DFT results

Task: estimate the PBEsol ΔSCF on r²SCAN+rVV10 geometries result for a surface Mo atom (bonded to O and 10 Mo, and to N of the adsorbate; 1.0 Å below the adsorbate-free surface's top heavy atom) beside the adsorbed product of the step SiMe3(NMe2) → SiMe3* + NMe2* on Mo(110)-(2×1) with 0.5 ML of O in threefold hollow sites (at a coverage of 0.89/nm²) (remark: its lab check passed, but had no case like this; the product may have lower forms).
Answer: binding energy Eb of the molybdenum 3d5/2 level with respect to the Fermi energy after calibration to one experimental line 228.14 eV and Mo 3d5/2 chemical shift referenced to the substrate's own Mo 3d5/2 line 0.24 eV